First-principles data

IrCo4Ni3 in P3m1, (11-20) surface, 6.3 Å film | r²SCAN | work function Φ 4.49 eV
SrCaSn in F-43m, (110) surface, 16.3 Å film | r²SCAN | electron affinity (EA) 2.68 eV
lanthanum rhodium selenide (La3RhSe2) in I4/mmm | PBEsol | compression modulus 72 GPa
rhombohedral double perovskite Ba2BiTaO6, substitutional Ir on the Ta site, site fraction 1/4 | MN15 | theoretical E_gap (HOMO-LUMO) 2.908 eV | total spin magnetic moment of the cell 2 μB | maximum site-projected spin moment 1.338 μB